Ga$_3$InCd$_2$O$_8$ in R$\bar{3}$m (under biaxial strain of +2.4% in the (0001) plane) was studied in PBEsol, where its total energy per atom referenced to zero strain equals 10.71 meV/atom and its avg. in-plane stress (+ = tension) equals 6.041 GPa.
PbSi$_4$Ge$_5$ in I$\bar{4}$m2 (+2% biaxial strain parallel to (001), zero out-of-plane strain) was studied in PET-OMAD-S (machine-learned potential), where its total energy per atom referenced to zero strain equals 8.303 meV/atom and its avg. in-plane stress (+ = tension) equals 2.749 GPa.
Within PET-OMat-S (machine-learned potential), Co$_7$Mn in P4/mmm (ε_[100] = +4.5%, uniaxial) is found to have a total energy per atom referenced to zero strain of 8.600 meV/atom and a σ (uniaxial, tension positive) of 5.567 GPa.
ZnCd$_2$MgO$_4$ in Pm (uniaxial strain ∥ [001]: +3%, transverse dimensions constant) was studied in MACE-MPA-0 (machine-learned potential), where its total energy per atom referenced to zero strain equals 6.504 meV/atom and its σ (uniaxial, tension positive) equals 4.790 GPa.
SnZnNiCo in P4mm (+2.4% biaxial strain parallel to (001), zero out-of-plane strain) was studied in PET-OMat-S (machine-learned potential), where its total energy per atom referenced to zero strain equals 13.06 meV/atom and its avg. in-plane stress (+ = tension) equals 5.945 GPa.
Fe2CoNi in I-4m2 (+2.4% uniaxial strain along [110], other dimensions held) was studied in PET-OMat-S (machine-learned potential), where its total energy per atom referenced to zero strain equals 5.702 meV/atom and its σ (uniaxial, tension positive) equals 6.522 GPa.
Ti$_2$SrBaO$_6$ in P4/mmm (ε_[110] = +2%, uniaxial) was studied in MACE-MPA-0 (machine-learned potential), where its total energy per atom referenced to zero strain equals 3.408 meV/atom and its σ (uniaxial, tension positive) equals 4.200 GPa.
Within PBEsol, AlAg in Pmmn (+2.4% biaxial strain parallel to (010), zero out-of-plane strain) (remark: doubtful: it includes the strain energy of another functional's geometry) is found to have a total energy per atom referenced to zero strain of 32.66 meV/atom.
Within PBEsol, Nb$_5$TaN$_6$ in Pmm2 (under biaxial strain of -0.5% in the (100) plane) is found to have a total energy per atom referenced to zero strain of 1.403 meV/atom and an avg. in-plane stress (+ = tension) of -3.907 GPa.
PtAgCuAl in Pmmm (-1% uniaxial strain along [010]) was studied in EAM (force field) (remark: doubtful: it relaxed to a cell whose proportions differ from the given one's by over 8%), where its total energy per atom referenced to zero strain equals 0.435 meV/atom and its σ (uniaxial, tension positive) equals -0.950 GPa.
Within PBEsol, Ba2MnVSb4 in I-4m2 (+3% biaxial strain in the (001) plane, other dimensions held) (remark: not the ground state; doubtful) is found to have a total energy per atom referenced to zero strain of 14.30 meV/atom.
Within PET-OMat-S (machine-learned potential), NiPt$_4$Mo$_2$Si$_5$ in Pm (ε_[001] = -2%, uniaxial) is found to have a total energy per atom referenced to zero strain of 3.255 meV/atom and a σ (uniaxial, tension positive) of -3.512 GPa.
Nb$_5$TaC$_6$ in P$\bar{6}$ (under biaxial strain of -1% in the (0001) plane) was studied in SevenNet-0 (machine-learned potential), where its total energy per atom referenced to zero strain equals 2.896 meV/atom and its avg. in-plane stress (+ = tension) equals -3.761 GPa.
Within SevenNet-l3i5 (machine-learned potential), ZnAl2O4 spinel in Fd-3m (+2.25% uniaxial strain along [111]) is found to have a total energy per atom referenced to zero strain of 4.913 meV/atom and a σ (uniaxial, tension positive) of 7.184 GPa.
CdZnO2 in P3m1 (+0.75% biaxial strain in the (0001) plane) was studied in revPBE, where its total energy per atom referenced to zero strain equals 0.781 meV/atom and its avg. in-plane stress (+ = tension) equals 1.153 GPa.
Within CHGNet 0.3.0 (machine-learned potential), GaP in R-3m (-1.6% biaxial strain in the (10-10) plane) is found to have a total energy per atom referenced to zero strain of 2.540 meV/atom and an avg. in-plane stress (+ = tension) of -1.310 GPa.
Within PET-OMAD-S (machine-learned potential), SnGe$_4$SSe$_4$ in C2/m (under biaxial strain of +1.5% in the (001) plane) is found to have a total energy per atom referenced to zero strain of 3.029 meV/atom and an avg. in-plane stress (+ = tension) of 1.464 GPa.
Within r²SCAN+SOC, HfSiO4 in F-43m (-3.6% uniaxial strain along [111], other dimensions held) is found to have a total energy per atom referenced to zero strain of 14.27 meV/atom and a σ (uniaxial, tension positive) of -5.494 GPa.
Ni$_2$CaP$_2$ in I4/mmm (uniaxial strain ∥ [001]: +3.6%, transverse dimensions constant) was studied in MACE-MPA-0 (machine-learned potential), where its total energy per atom referenced to zero strain equals 8.828 meV/atom and its σ (uniaxial, tension positive) equals 4.824 GPa.
Within LDA, CdKSb in P4/nmm (under biaxial strain of -1% in the (001) plane) is found to have a total energy per atom referenced to zero strain of 1.266 meV/atom and an avg. in-plane stress (+ = tension) of -0.680 GPa.
Within MACE-MPA-0 (machine-learned potential), AlGaNP in Pmm2 (under biaxial strain of +0.5% in the (010) plane) is found to have a total energy per atom referenced to zero strain of 0.437 meV/atom and an avg. in-plane stress (+ = tension) of 0.917 GPa.
wolframite-type TaScO$_4$ (under biaxial strain of +0.8% in the (100) plane) was studied in PET-OMat-S (machine-learned potential), where its total energy per atom referenced to zero strain equals 1.113 meV/atom and its avg. in-plane stress (+ = tension) equals 1.837 GPa.
Within r²SCAN+rVV10, WMo3Te8 in Pmm2 (+2% biaxial strain in the (010) plane, other dimensions held) is found to have a total energy per atom referenced to zero strain of 9.907 meV/atom and an avg. in-plane stress (+ = tension) of 2.998 GPa.
SnZrSr$_2$O$_6$ in C2/m (under biaxial strain of +1.5% in the (001) plane) was studied in PBE, where its total energy per atom referenced to zero strain equals 4.718 meV/atom and its avg. in-plane stress (+ = tension) equals 3.784 GPa.